Simulation summary

1. CoIr5Ga4 (P4/mmm): r²SCAN perceptual lightness L* 76, CIELAB a* 1, b* value 1, C*ab 2
2. SrPdIn5 (P4/mmm): r²SCAN perceptual lightness L* 88, CIELAB a* 2, b* value 2, C*ab 3
3. K4Au7Ge2 (R-3m): r²SCAN perceptual lightness L* 72, CIELAB a* 0.00, b* value -4, C*ab 4
4. Pd4AuAl (Cmmm): r²SCAN perceptual lightness L* 81, CIELAB a* 1, b* value 5, C*ab 5
5. La2CuN2F2 (I4/mmm): r²SCAN perceptual lightness L* 43, CIELAB a* 9, b* value 0.00, C*ab 9
6. LaRu2GeP (I4mm): r²SCAN perceptual lightness L* 73, CIELAB a* -2, b* value 3, C*ab 4
7. YRh2Ga3 (P6/mmm): r²SCAN perceptual lightness L* 71, CIELAB a* -3, b* value 4, C*ab 5
8. Ca2AgAu4Ge3 (P-4m2): r²SCAN perceptual lightness L* 79, CIELAB a* 0.00, b* value 7, C*ab 7
9. Sc3Ni3Ga (Cmcm): r²SCAN perceptual lightness L* 76, CIELAB a* 1, b* value 0.00, C*ab 1
10. SrNbTeO6 (P-31c): r²SCAN perceptual lightness L* 56, CIELAB a* 3, b* value 42, C*ab 42
11. LaNi5Si3 (Cmcm): r²SCAN perceptual lightness L* 78, CIELAB a* -1, b* value 7, C*ab 7
12. Y2Ni4GeSi3 (P-4m2): r²SCAN perceptual lightness L* 73, CIELAB a* 7, b* value 5, C*ab 9
13. Hf2NiZn3 (Pmm2): r²SCAN perceptual lightness L* 75, CIELAB a* 2, b* value 2, C*ab 3
14. Mn2RhZn (F-43m): r²SCAN perceptual lightness L* 78, CIELAB a* 0.00, b* value -1, C*ab 1
15. Sr2Ag3ZnAl4 (P-4m2): r²SCAN perceptual lightness L* 87, CIELAB a* -5, b* value 9, C*ab 11
16. RhPd3Cu12 (P4/mmm): r²SCAN perceptual lightness L* 83, CIELAB a* 0.00, b* value 6, C*ab 6
17. Sr3Zn4 (Immm): r²SCAN perceptual lightness L* 86, CIELAB a* 0.00, b* value 4, C*ab 4
18. YHf2B6 (P6/mmm): r²SCAN perceptual lightness L* 72, CIELAB a* -1, b* value -3, C*ab 3
19. Ba2Se (P-3m1): r2SCAN+rVV10 perceptual lightness L* 40, CIELAB a* 3, b* value -8, C*ab 9
20. Au4Ga3Sb3 (P3m1): r²SCAN perceptual lightness L* 88, CIELAB a* 1, b* value 1, C*ab 1
21. Pt2B (P21/c): r²SCAN perceptual lightness L* 79, CIELAB a* 1, b* value 9, C*ab 9
22. C14 Laves phase KPb2: r²SCAN perceptual lightness L* 85, CIELAB a* 0.00, b* value 8, C*ab 8
23. antiperovskite Sc3AlC (Pm-3m): r²SCAN perceptual lightness L* 74, CIELAB a* -1, b* value -13, C*ab 13
24. VFe8 (I4/mmm): r²SCAN perceptual lightness L* 78, CIELAB a* 1, b* value 1, C*ab 1